rhombohedral Ag2Au2Mg3 [R-3m] by r²SCAN => lattice parameter along the a axis 4.604 angstrom, length of lattice vector c 20.27 angstrom, density 9.140 g/cm3, mean nearest-neighbour distance 2.800 angstrom, shortest interatomic contact 2.775 angstrom
rhombohedral Zn2AgSc4Mg(11-20) surface [R-3m], thickness t = 11.9 Å by r2SCAN+SOC => work function φ 3.9 eV
cubic CuAuSi [F-43m] by HSE06 (remark: doubtful: it includes the strain energy of another functional's geometry) => heat of formation 0.1 eV atom⁻¹
trigonal Ni3CaSr(11-20) surface [P3m1], thickness t = 6.0 Å by WC => DOS within ~0.2 eV of EF 1.141 states/eV per atom, DOS spin polarization near EF -29.94 %, largest on-site spin moment 0.413 Bohr magnetons
Ca6Pd5Ag [Cmmm], (010) surface, 22.3 Å film by HSE06 (remark: doubtful) => DOS within ~0.2 eV of EF 0.272 states/eV per atom
CuPd3, film, in (0001) orientation,, ~9 Å thick by r²SCAN => DOS within ~0.2 eV of EF 1.132 states/eV per atom
Sc7SnO12 [P1], close pair by HSE06 => calculated width of the largest electronic gap close to EF 2.836 eV, calculated HOMO-LUMO energy gap ΔEHL 2.638 eV
SrV2O6 [C2/m], (010) surface, 7.3 Å film by PBEsol => electron affinity χ 3.8 eV
orthorhombic GaRuSr4O8 [Cmmm] by HSE06 (remark: not the ground state) => calculated width of the largest electronic gap close to EF 2.263 eV, calculated HOMO-LUMO energy gap ΔEHL 2.263 eV, largest on-site spin moment 1.804 Bohr magnetons
orthorhombic Co2VTa3 [Fmm2] by MACE-MPA-0 (machine-learned potential) => bulk modulus B0 213 GPa
Hf2Mo2C3 [C2/m] by PBEsol => atomic volume 12 Å^3/atom
Fe3Si [Fm-3m], Ni substituting for Si, 1 in 8 by HSE06 (remark: doubtful: it includes the strain energy of another functional's geometry) => substitution energy E_sub -0.2 eV
Pt3TeSe5, point defect Bi_Te in a sheet, 1/4 substitution by r2SCAN+SOC (remark: doubtful) => work function φ 5.5 eV
tetragonal NbTi8(110) surface [I4/mmm], thickness t = 18.4 Å by r²SCAN => mean nearest-neighbour distance 2.835 angstrom, distance between the top and bottom atomic planes of the slab 16.30 angstrom, shortest interatomic contact 2.766 angstrom
Pb5SSe3Te [Cm] by PET-OMAD-S (machine-learned potential) (remark: without LO-TO splitting) => highest-frequency Γ mode without LO–TO splitting 171 cm-1
tetragonal sodium borohydride [P42/nmc], point defect Al_B, 1/8 substitution by r²SCAN => substitution energy E_sub 1.6 eV
Cu2SnS3 [Cmc21], (110) surface, 11.4 Å film by MACE-MPA-0+D3(BJ) (machine-learned potential) => E_surf 0.7 J m⁻²
cubic BiAuPd2(110) surface [Fm-3m], thickness t = 4.6 Å by r²SCAN => mean nearest-neighbour distance 2.745 angstrom, distance between the top and bottom atomic planes of the slab 2.628 angstrom, shortest interatomic contact 2.732 angstrom
tetragonal Sn2NiPt [P4mm] by PET-OMat-S (machine-learned potential) => atomic volume 19 Å^3/atom
rhombohedral Zr2HfS6 [R-3] by HSE06+D3 => calculated smallest direct gap 2.338 eV
rhombohedral CaNa2GeBr6 [R3] by HSE06 => lattice parameter along the a axis 7.353 angstrom, length of lattice vector c 19.71 angstrom
orthorhombic Ti4N [Cmmm], point defect As_N, 1/6 substitution by r2SCAN+D3(BJ)-ATM => DOS within ~0.4 eV of EF 0.792 states/eV per atom
orthorhombic lanthanum cobaltite(100) surface [Pnma], thickness t = 8.0 Å by MACE-MPA-0 (machine-learned potential) => E_surf 0.8 J m⁻²
monoclinic Nb4Ta2As3P3 [Cm], neutral point defect V_Nb (site 4 of 4), 36-atom supercell by HSE12 => DOS within ~0.4 eV of EF 0.237 states/eV per atom
tetragonal Co2RbSe2 [I4/mmm] by PBEsol => bulk modulus B0 48 GPa
orthorhombic Al4Ba7Ge9 [Fmm2], point defect Cd_Al (4-fold site), 1/8 substitution by r²SCAN => lattice parameter along the a axis 10.42 angstrom, lattice constant b 26.00 angstrom, length of lattice vector c 8.686 angstrom, average distance from the dopant site to its 4 nearest neighbors 2.669 angstrom, atomic volume change ΔΩ/Ω0 0.870 %
orthorhombic Pt2La7Te2 [Imm2], point defect Sr_La (3-fold site), 1/21 substitution by r2SCAN+SOC => DOS within ~0.4 eV of EF 0.974 states/eV per atom
tetragonal Ni3PtGe2 [P4mm] by HISS => bulk modulus B0 206 GPa
RbH2SeI [Pmma] by PBEsol => heat of formation -0.7 eV atom⁻¹
monoclinic SnAg2Pd3 [C2/m] by HSE06 => DOS within ~0.4 eV of EF 0.241 states/eV per atom
InCoTiS3 [P21/m], neutral In-on-Co antisite, 36-atom cell by r²SCAN => avg. 1NN radial relaxation around the defect (+ outward, − inward) 0.187 angstrom, maximum host-atom displacement Δr_max 0.270 angstrom
tetragonal Al2ZnLaSi [I4mm], neutral point defect V_La, 25-atom supercell by M06-SX => DOS within ~0.4 eV of EF 0.290 states/eV per atom